Simulation summary

B3PW91 run on wurtzite-stannite CdCu2SiS4 finished: calculated largest energy gap near the Fermi level = 2.649 eV, calculated HOMO-LUMO gap = 2.649 eV [observed: band gap 2.45 eV (orthorhombic)]
HSE12s run on Ga2Ni5Si (No. 139), V_Si^{0}, 32-atom simulation cell finished: density of states N(E) averaged over approximately EF ± 0.4 eV = 0.419 states/eV per atom
r2SCAN+SOC run on Sn4Au2Pd (No. 12), (010) surface, 8.3 Å slab finished: vacuum work function = 4.46 eV
r2SCAN run on Cd2Mg2STe3 (No. 8) finished: electron effective mass = 0.18 m₀
r2SCAN run on PdScSi (No. 62) finished: formation energy = -1.02 eV per atom
MACE-MPA-0 (machine-learned potential) run on PdNbTa (No. 129) finished: volume per atom = 17.1 Å^3/atom
HISS run on Sn5S6 (No. 12) finished: calculated energy band gap = 0.99 eV
M06-HF run on Na5CuAs2 (C2/m) finished: absorption edge at α = 10 μm⁻¹ = 5.888 eV, 589 nm reflectivity = 12.40 %, n(589 nm) = 2.087, extinction coefficient at 589 nm = 0.000, n(193 nm) = 3.384, extinction coefficient at 193 nm = 1.021
HSE12s run on Ti3Hf3C2N4 (No. 99) finished: density of states N(E) averaged over approximately EF ± 0.4 eV = 0.228 states/eV per atom
GAM run on low-pressure magnesium boronitride, Ge_B, site fraction 1/8 finished: net μ_spin per cell = 1 Bohr magnetons, maximum site-projected spin moment = 0.234 Bohr magnetons
PBEsol run on TiWHf2O8 (No. 5), V_O^{0} (next to 2 Hf and 1 Ti), 36-atom supercell, elemental reference states (remark: doubtful) finished: formation energy = 6.33 eV
r2SCAN+SOC run on CuPtLa2Ge4 (No. 5) finished: density of states N(E) averaged over approximately EF ± 0.4 eV = 0.329 states/eV per atom
LDA run on HfCoSi (P4/nmm), Cu substituting for Co, 1 in 8 finished: density of states N(E) averaged over approximately EF ± 0.4 eV = 0.690 states/eV per atom
PBEsol run on Sc2In2Ga3N7 (Cm) finished: calculated energy band gap = 1.66 eV
r2SCAN run on LaPd2Al4Si (P4/nmm), Au substituting for Pd (5-fold site), 1 in 8 finished: density of states N(E) averaged over approximately EF ± 0.4 eV = 0.323 states/eV per atom
HSE06 run on Sc2LuYO6 (No. 146), Y_i^{0}, 40-atom simulation cell finished: calculated largest energy gap near the Fermi level = 4.793 eV, calculated HOMO-LUMO gap = 0.000 eV
BLYP run on Pd3AuCu (C2/c), (001) surface, 6.7 Å film finished: density of states N(E) averaged over approximately EF ± 0.2 eV = 1.256 states/eV per atom
r2SCAN run on MnMg2O3 (No. 71), Au_Mn, site fraction 1/6 finished: cell parameter a = 3.024 Å, unit cell dimension b = 4.316 Å, unit cell dimension c = 9.185 Å, average distance from the dopant site to its 6 nearest neighbors = 2.378 Å, atomic volume change ΔΩ/Ω0 = 1.621 %
HISS run on NiCoFe3 (No. 99), (110) surface, 5.2 Å slab finished: net spin moment = 2.42 μB per atom
LDA run on LaSc2NO2 (P-3m1), neutral C interstitial, 54-atom cell finished: density of states N(E) averaged over approximately EF ± 0.4 eV = 0.217 states/eV per atom
PBEsol run on Cu8Ge (No. 139), Co_Cu (next to 10 Cu and 2 Ge), site fraction 1/24 (remark: doubtful) finished: net μ_spin per cell = 0.926 Bohr magnetons, maximum site-projected spin moment = 0.798 Bohr magnetons
PBEsol run on ZrLaSi (No. 129), (100) surface, 8.5 Å slab finished: density of states N(E) averaged over approximately EF ± 0.2 eV = 0.983 states/eV per atom
optB88-vdW run on WTa2 (No. 164), (10-10) surface, 7.9 Å slab (remark: doubtful: it includes the strain energy of another functional's geometry) finished: E_surf = 3.18 J/m2
HSE06 run on Ga2In3AsSb4 (No. 8) finished: electron effective mass = 0.02 m₀